First-principles data

PET-OMat-S (machine-learned potential) predicts that a nanosheet of Hg2Sb2Se5S has a mixing energy relative to isostructural HgSbS3 and HgSbSe3 sheets of 0.249 meV atom⁻¹. DFT-r2SCAN predicts that a neutral Si vacancy in Co2SiO4 (space group Fd-3m) (28-atom cell, from the pure elements) (remark: doubtful: it includes the strain energy of another functional's geometry) has an energy of formation of 9.10 eV. EAM (force field) gives a (010)-oriented FeCo surface (space group Cmmm) (8.1 Å film) a surface energy of 1.78 J/m². WC predicts that a nanosheet of GaIn5Se3Te2S (remark: doubtful) has an EA of 3.80 eV. DFT-r2SCAN predicts that ZnAg6Si (space group Pmm2) has a near-Fermi-level density of states (DOS, window half-width ≈ 0.4 eV) of 0.256 states/eV per atom. DFT-PBE gives a (0001) film of Ag (about 7 Å thick, with Co for the outermost Ag) a total magnetic moment per atom of 1.22 μB per atom. As measured, MgSe (zinc blende, F-43m) has a band gap of 4.05 eV (300 K). SCAN gives B1 magnesium selenide a calculated E_g^dir of 3.409 eV. DFT-PBE predicts that Co2Ir (space group P-3m1) has a heat of formation of 0.07 eV per atom. DFT-PBEsol predicts that a (100)-oriented Al5P2As3 surface (space group I-4m2) (4.0 Å film) has an ionization potential (IP) of 5.71 eV. DFT-PBEsol gives Sb substituting for S in BaS (space group I4/mmm) (under +1% of biaxial strain in the (001) plane, 12.5% Sb) a total spin moment m_s of the cell of 0.907 μ_B and a max. atomic spin moment m_s of 0.232 μ_B. DFT (LDA) predicts that neutral antisite Al on the Ga sublattice (site 2 of 2) in GaAlN2 (space group P3m1) (32-atom cell, from the pure elements) (remark: doubtful: it includes the strain energy of another functional's geometry) has an energy of formation of -1.91 eV. When MnTe2 (pyrite, Pa-3) is measured, the ordered moment is 5 μB (for Mn). DFT-PBE predicts that manganese ditelluride (MnTe2) (space group Fd-3m) has a near-Fermi-level density of states (DOS, window half-width ≈ 0.4 eV) of 0.518 states/eV per atom, a spin polarization near the Fermi level of 8.62 % and a max. atomic spin moment m_s of 3.154 μ_B.